Calculated properties

1. F-terminated Si(110) (one F per surface Si atom), etch step (*Si)(*SiF)2SiF + NH3(g) → (*Si)(*SiF)2Si(NH2) + HF(g) (NH3 replacing F), 1.25 nm² surface cell: transition-state theory on rev-vdW-DF2//r2SCAN+rVV10 (remark: r2SCAN+rVV10 missed its lab check on barriers; the products lie above the transition state) log10 of the rate of crossing the barrier in s⁻¹ (from the gas at 1 Torr, per free site, 25 °C) -2.1, log10 of the rate of crossing the barrier in s⁻¹ (from the gas at 1 Torr, per free site, 250 °C) -0.4, log10 of the rate of crossing the barrier in s⁻¹ (from the gas at 1 Torr, per free site, 600 °C) 0.6, log10 of the rate constant of crossing the barrier in s⁻¹ (from the adsorbed state, 25 °C) -1.6, log10 of the rate constant of crossing the barrier in s⁻¹ (from the adsorbed state, 250 °C) 4.4, log10 of the rate constant of crossing the barrier in s⁻¹ (from the adsorbed state, 600 °C) 7.6
2. β-Si3N4(0001) with 6.0 F and 6.0 NH per nm², ligand transfer F* + SOCl2 → Cl* + SOFCl, which hands Cl to a top Si atom (originally bonded to 3 N and 1 F), 1.50 nm² cell: transition-state theory on rev-vdW-DF2//r2SCAN+rVV10 (remark: r2SCAN+rVV10 missed its lab check on barriers; a lower path may exist) log10 of the rate of crossing the barrier in s⁻¹ (from the gas at 1 Torr, per free site, 150 °C) -26.7, log10 of the rate of crossing the barrier in s⁻¹ (from the gas at 1 Torr, per free site, 250 °C) -21.5, log10 of the rate of crossing the barrier in s⁻¹ (from the gas at 1 Torr, per free site, 350 °C) -17.9, log10 of the rate constant of crossing the barrier in s⁻¹ (from the adsorbed state, 150 °C) -19.0, log10 of the rate constant of crossing the barrier in s⁻¹ (from the adsorbed state, 250 °C) -13.1, log10 of the rate constant of crossing the barrier in s⁻¹ (from the adsorbed state, 350 °C) -9.0
3. (101)-oriented alpha-cristobalite SiO₂ with a silanol number of 4.9 OH/nm2 (all single silanols), reaction O-H* + GeH4 → O-GeH3* + H2 (first ligand exchange), 1.63 nm² supercell: transition-state theory on r2SCAN+rVV10 (remark: this method missed its lab check on barriers) log10 of the rate of crossing the barrier in s⁻¹ (from the gas at 1 Torr, per free site, 100 °C) -20.5, log10 of the rate of crossing the barrier in s⁻¹ (from the gas at 1 Torr, per free site, 200 °C) -15.5, log10 of the rate of crossing the barrier in s⁻¹ (from the gas at 1 Torr, per free site, 300 °C) -12.3, log10 of the rate of crossing the barrier in s⁻¹ (from the gas at 1 Torr, per free site, 400 °C) -10.0, log10 of the rate constant of crossing the barrier in s⁻¹ (from the adsorbed state, 100 °C) -13.7, log10 of the rate constant of crossing the barrier in s⁻¹ (from the adsorbed state, 200 °C) -8.3
4. H-terminated Ge(110) (one H per surface Ge atom), etch step (*Ge)(*GeH)2Ge(OH) + H2O(g) → (*Ge)(*GeH)Ge(OH)2 + *GeH2 (H2O breaking the Ge-Ge chain bond), 1.36 nm² surface cell: transition-state theory on RPBE//r2SCAN+rVV10 (remark: r2SCAN+rVV10 missed its lab check on barriers) log10 of the rate of crossing the barrier in s⁻¹ (from the gas at 1 Torr, per free site, 25 °C) -36.3, log10 of the rate of crossing the barrier in s⁻¹ (from the gas at 1 Torr, per free site, 250 °C) -20.0, log10 of the rate of crossing the barrier in s⁻¹ (from the gas at 1 Torr, per free site, 600 °C) -11.1
5. fluorinated α-Al₂O₃(0001) (5.1 nm⁻² terminal F, 5.1 nm⁻² bridging F), etch step *AlF2 + HCl(g) → *AlF2-Cl + H (on 1 O) (HCl splitting its H-Cl bond), 1.37 nm² surface cell: transition-state theory on r2SCAN+rVV10 (remark: not checked against measurements) log10 of the rate of crossing the barrier in s⁻¹ (from the gas at 1 Torr, per free site, 25 °C) -1.3, log10 of the rate of crossing the barrier in s⁻¹ (from the gas at 1 Torr, per free site, 250 °C) 0.3, log10 of the rate of crossing the barrier in s⁻¹ (from the gas at 1 Torr, per free site, 600 °C) 1.3, log10 of the rate constant of crossing the barrier in s⁻¹ (from the adsorbed state, 25 °C) 1.7, log10 of the rate constant of crossing the barrier in s⁻¹ (from the adsorbed state, 250 °C) 6.4, log10 of the rate constant of crossing the barrier in s⁻¹ (from the adsorbed state, 600 °C) 8.9
6. H/4H-SiC(0001) at a coverage of one H on every surface Si site, etch step (*C)3Si• + CH3Cl(g) → (*C)3SiCl + CH3(g) (the dangling bond taking Cl from CH3Cl), 0.98 nm² surface cell: transition-state theory on HSE06-D3(BJ)//r2SCAN+rVV10 with a CCSD(T) cluster correction (remark: this method missed its lab check on barriers; on the hexagonally stacked one of this polytype's two terraces; semilocal DFT tends to lower or remove radicals' barriers) log10 of the rate of crossing the barrier in s⁻¹ (from the gas at 1 Torr, per free site, 25 °C) 2.0, log10 of the rate of crossing the barrier in s⁻¹ (from the gas at 1 Torr, per free site, 250 °C) 2.6, log10 of the rate of crossing the barrier in s⁻¹ (from the gas at 1 Torr, per free site, 600 °C) 3.1, log10 of the rate constant of crossing the barrier in s⁻¹ (from the adsorbed state, 25 °C) 8.0, log10 of the rate constant of crossing the barrier in s⁻¹ (from the adsorbed state, 250 °C) 9.7